DFT results

When a neutral Ge vacancy in a sheet of GeSb₂Se₂Te₂ (28-atom cell) is calculated with hybrid DFT (HSE06) (remark: doubtful), the ionization potential is 6.2 eV.
We ran hybrid DFT (HSE06) on a (100) slab of KGaF₄ (potassium tetrafluorogallate) [I4̄m2] (3.7 Å film) and found that its ionization potential is 9.5 eV.
When the (11-20) surface of In2AlSb3 [P3m1] (4.5 Å film) is calculated with DFT (PBE), the ionization potential is 4.7 eV.
We ran PBE+D3(BJ) on the ordered In₀.₄Al₀.₆P₀.₄As₀.₆(112̄0) surface [R3m] (8.2 Å film) and found that its ionization potential is 5.4 eV.
In the lab, ZnS (phase not stated) shows an ionisation energy of 7.5 eV. We ran DFT (PBE) on the 2H-zinc(II) sulfide(112̄0) surface (5.8 Å film) and found that its ionization potential is 6.2 eV.
When the ordered PbS₀.₅Se₀.₅(100) surface [Pmn2₁] (8.6 Å film) is calculated with rSCAN, the ionization potential is 4.7 eV.
We ran DFT (PBEsol) on the (100) surface of LiNiO2 [C2/m] (9.5 Å film) and found that its ionization potential is 6.3 eV.
We ran DFT (PBE) on the Cd₂Pb₃Te₅(100) surface [C2/m] (6.4 Å film) and found that its ionization potential is 4.7 eV.
When the chalcopyrite silver indium ditelluride(110) surface (6.8 Å film) is calculated with DFT (PBEsol), the ionization potential is 5.2 eV.
When a (010) slab of Cd₂SnO₄ (cadmium orthostannate) [Pbam] (10.0 Å film) is calculated with DFT (LDA), the ionization potential is 6.2 eV.
We ran PBE0@PBE on the ordered AlP₀.₅As₀.₅(112̄0) surface [R3m] (5.9 Å film) and found that its ionization potential is 6.2 eV.
When a 2D form of 2H-WSSe (2 layers) is calculated with HSE06@PBE (remark: doubtful), the ionization potential is 4.5 eV.
When a (112̄0) slab of MgGeN₂ (magnesium germanium nitride) [R3m] (6.4 Å film) is calculated with DFT (PBEsol), the ionization potential is 5.1 eV.
We ran DFT (PBEsol) on a 2D form of MoW₂S₃Se₃ (remark: doubtful) and found that its ionization potential is 5.4 eV.
We ran DFT (PBEsol) on the MgK₂H₂F₂(001) surface [I4/mmm] (13.3 Å film) and found that its ionization potential is 4.3 eV.
When a 2D form of brucite-type H₂NiO₂ (2 layers) is calculated with DFT (LDA), the ionization potential is 2.2 eV.
We ran r2SCAN+D3(BJ) on a 2D form of ordered MoS₀.₅Se₁.₅ [P2/m] (1 layer) (remark: doubtful) and found that its ionization potential is 5.8 eV.
We ran DFT (PBEsol) on a slab model of the (110) surface of AlP (aluminium phosphide) (about 10 Å thick, with N for the outermost P) and found that its ionization potential is 4.8 eV.
When a sheet of Sb4Se3Te3 [Pm] (2 layers) is calculated with PBEsol+D3 (remark: doubtful), the ionization potential is 5.1 eV.
We ran DFT (PBEsol) on the PtNa₂H₆(111) surface [Fm3̄m] (12.5 Å film) and found that its ionization potential is 5.7 eV.
We ran DFT (PBE) on a (001) slab of Si (elemental silicon) [C2/m] (20.4 Å film, hydrogen-capped) and found that its ionization potential is 4.6 eV.
We ran DFT (PBEsol) on a slab model of the (112̄0) surface of ordered Ba₀.₅Sr₀.₅O (about 8 Å thick ({110} on the underlying cubic axes), with Pb for the outermost Ba) and found that its ionization potential is 4.0 eV.
We ran hybrid DFT (HSE06) on the (100) surface of Li3Cl2I [I4/mmm] (5.8 Å film) (remark: doubtful: the cell's symmetry or starting geometry may have kept it from a lower structure) and found that its ionization potential is 5.4 eV.
We ran PBE+D3 on Sb substituting for Se (site 2 of 2) in a sheet of Al6Te2SSe3 (1 in 9) (remark: doubtful) and found that its ionization potential is 5.0 eV.